compound; symmetry; method; volume [Å³/atom]
Bi₂CeCs₃S₆; C2/m, #12; r²SCAN+rVV10; 30.6